Computed values

| Compound | Space group | System | Functional | Remark | Result |
|---|---|---|---|---|---|
| Cu | Fm-3m | ordered alloy with In substituting for 1 of 16 Cu atoms, neutral Im-3m Cu₁₅In cell, [110] uniaxial tensile loading, all other stresses relaxed to zero | RPBE | not checked against measurements; earlier instabilities weren't tested | ideal tensile strength (first peak of the true stress) 3.51 GPa; engineering tensile strain at the peak stress 6.2 %; change in the ideal tensile strength from the pure host's -20.9 % |
| Ag | Fm-3m | [100] tensile deformation with full transverse and shear relaxation | DFT (r2SCAN) | this method missed its lab check; in r2SCAN an instability sets in before the peak | ideal tensile strength (first peak of the true stress) 13.9 GPa; ratio of the ideal strength to the Young's modulus 0.338 |